tetragonal YScSbAsO8 in I-4m2, No. 119 by HLE16 => mean electron effective mass 0.88 m_e
tetragonal AuIn3As2Te2 in P-4m2, No. 115, P = 8 GPa by r2SCAN+D4+SOC => volume 27.3 Å³/atom
rhombohedral Ti3Mo3PtAl in R3, No. 146 by GGA-PBEsol => formation energy -0.41 eV/atom
tetragonal ordered W0.5Mo0.5Rh in P4/mmm, No. 123 by PBEsol+DMFT => largest lasting moment of a d shell in the paramagnet 0.054 μB, largest instantaneous moment of a d shell 1.777 μB, mass enhancement of the quasiparticles 1.093
rhombohedral Zn2AlBiO6 in R3, No. 146 by r²SCAN (remark: without LO-TO splitting) => highest zone-center phonon frequency 625 cm-1
rhombohedral InAl4P3As2 in R3m, No. 160 by GGA-PBEsol => hole mass (harmonic mean over directions) 0.311 m_e, shear modulus (Hill average) 39.77 GPa, Young's modulus (Hill average) 101.7 GPa, elastic constant C11 137.2 GPa, elastic constant C12 50.08 GPa
hexagonal Cr2InB in P63/mmc, No. 194, using the Cr2AlB cell parameters by r²SCAN => net magnetic moment 0.30 μB/atom
Sb2SSeTe in P21/m, +3% biaxial strain in the (010) plane, other dimensions held by HSEsol => theoretical smallest direct gap 0.841 eV